DFT results

r²SCAN+D3(BJ) gives TeP2O6Cl2 (P-3) (remark: doubtful: two programs disagree under rev-vdW-DF2) a hole eff. mass (directional harmonic avg.) of 3.555 mₑ.

v2-sregTM predicts that Cd1 Hg2 S3 (Cmc2_1, No. 36) (remark: doubtful: the gap is so narrow that the bands may be inverted) has a hole eff. mass (directional harmonic avg.) of 0.130 mₑ.

rev-vdW-DF2 predicts that a 2D sheet of 1T-HfSe2 (P-3m1, No. 164) (2 layers) has a hole eff. mass (directional harmonic avg.) of 0.177 mₑ.

DFT (r2SCAN) predicts that La1 P1 S1 Zn1 (R-3m, No. 166) has a hole eff. mass (directional harmonic avg.) of 0.578 mₑ.

DFT (r2SCAN) gives Cd2 Mg1 Te3 (Cc, No. 9) a hole eff. mass (directional harmonic avg.) of 0.302 mₑ.

AM05 predicts that Cl1 I3 K4 (Pm-3m, No. 221) has a hole eff. mass (directional harmonic avg.) of 1.162 mₑ, a modulus of rigidity (Hill average) of 6.26 GPa, a Hill Young's modulus E_H of 15.81 GPa, a largest normal-mode wavenumber at the simulation cell's Brillouin-zone center of 115.6 cm⁻¹, an enthalpy of mixing ΔH_mix from the Fm-3m end members KCl and KI of 31.13 meV atom⁻¹ and a Poisson's ratio (Hill) of 0.263.

DFT (r2SCAN) gives Cd4 Mg3 S2 Te6 Zn1 (Cm, No. 8) a hole eff. mass (directional harmonic avg.) of 0.353 mₑ and an enthalpy of mixing ΔH_mix from the P3m1 end members Cd2Zn2STe3 and Cd2Mg2STe3 of -20.15 meV atom⁻¹.

rev-vdW-DF2 gives I6 In1 Lu1 (C2, No. 5) a hole eff. mass (directional harmonic avg.) of 1.052 mₑ.